Task: estimate the r2SCAN+rVV10 result for an In atom (bonded to 3 C, and to 3 Ru of the surface) of intact adsorbed InMe3 on Ru(0001)-(2×2) with 0.25 ML of O in hcp sites (coverage 0.99 per nm²) (remark: at best metastable, as a reacted form is lower).
Answer: In-C bond distance 2.22 Å, length of the shortest bond from indium to surface ruthenium 3.02 Å, maximum bond length r_max(In–Ru_surf) 3.03 Å and height above the topmost non-hydrogen atom of the adsorbate-free surface 1.5 Å

Task: estimate the r2SCAN+rVV10 result for an In atom (in CH3In; bonded to C, and to N and Ga of the surface) of reacted InMe3 (split into CH3In (on Ga and N), CH3 (on N) and CH3 (on Ga)) on clean GaN(10-10) slab (coverage 1.01 per nm²) (remark: other products may be lower).
Answer: In-C bond distance 2.15 Å, adsorbate–surface In–N bond length 2.26 Å, adsorbate–surface In–Ga bond length 2.62 Å and height above the topmost non-hydrogen atom of the adsorbate-free surface 1.9 Å

Q: What does r2SCAN+rVV10 give for an In atom (in C2H6In; bonded to 2 C, and to 2 O of the surface) of the adsorbed product of the step O-H* + InMe3 → O-InMe2* + CH4 on hydroxylated anatase TiO2 (001) facet with 4.7 singly coordinated OH groups per nm² (coverage 0.78 per nm²) (remark: the real surface's full reconstruction is left out; the product may have lower forms)?
A: The In-C bond distance is 2.14 Å, the length of the shortest bond from indium to surface oxygen is 2.22 Å, the maximum bond length r_max(In–O_surf) is 2.29 Å and the height above the topmost non-hydrogen atom of the adsorbate-free surface is 1.5 Å.